Calculated properties

## clean (111) surface of platinum, surface Pt atom (bonded to 9 Pt, and to O of the adsorbate; 0.1 Å above the adsorbate-free surface's top heavy atom) beside the adsorbed product of the step MoO2Cl2 → MoO2Cl* + Cl*, areal coverage of 0.94 per square nanometer
RPBE ΔSCF on r2SCAN+rVV10 geometries results
remark: its lab check passed, but had no case like this; the program warned about the relaxation's electronic state; the product may have lower forms
Pt 4f7/2 binding energy (referenced to the Fermi level, calibrated to one measured line): 71.25 eV
Pt 4f7/2 core-level shift with respect to the substrate line: 0.19 eV

## Ru(0001)-(2×2) with 0.25 ML of O in hcp sites, Pt atom (in C8H13Pt; bonded to 7 C, and to 2 Ru of the surface) of the adsorbed product of the step Pt(MeCp)Me3 → Pt(MeCp)Me2* + Me*, areal coverage of 0.99 per square nanometer
RPBE ΔSCF on r2SCAN+rVV10 geometries results
remark: its lab check passed, but had no case like this; its calibration, in a metal, may not carry over; the product may have lower forms; less sure for a transition metal in a compound
Pt 4f7/2 binding energy (referenced to the Fermi level, calibrated to one measured line): 72.56 eV